Simulation summary

| crystal | space group | method | remark | excess enthalpy over a mechanical mixture of R3 Li2CaMgCl6 and R3 Li2CaMgBr6 [meV atom⁻¹] |
|---|---|---|---|---|
| triclinic Li2CaMgBr4Cl2 | P1 | HSE06 hybrid DFT | doubtful: it includes the strain energy of another functional's geometry | 3.454 |